Computed values

According to HSE06 ΔSCF on r2SCAN+rVV10 geometries, a V atom (in Cl2OV; bonded to O and 2 Cl, and to N of the surface) of the adsorbed product of the step N-H* + VOCl3 → N-VOCl2* + HCl on β-Si3N4 (0001) with surface densities of 6.0 nm⁻² for NH2 and 6.0 nm⁻² for NH (coverage 0.67 per nm²) (remark: its lab check passed, but had no case like this; its calibration, in a metal, may not carry over; the product may have lower forms; less sure, as electrons probably drifted into a level that the hole pulls down; less sure for a transition metal in a compound) has a core-level V 2p3/2 binding energy (from the vacuum level of the adsorbate-free surface, calibrated to one measured line) of 520.39 eV.